[SCAN] In4NPAs2 (space group Pm), ordered, space group Pm, 46% unlike pairs (remark: doubtful: it includes the strain energy of another functional's geometry): total energy minus that of the Pm configuration in which 62% of pairs are unlike = 20.90 meV atom⁻¹
[PBE] InGaAl2P4 (space group Pm), ordered, space group Pm, 46% unlike pairs (remark: doubtful: it includes the strain energy of another functional's geometry): total energy minus that of the Pm configuration in which 62% of pairs are unlike = 0.963 meV atom⁻¹
[PBEsol] In2Ga2P2SbAs (space group Pm), Pm order with 46% unlike pairs: total energy minus that of the Pm configuration in which 62% of pairs are unlike = 20.80 meV atom⁻¹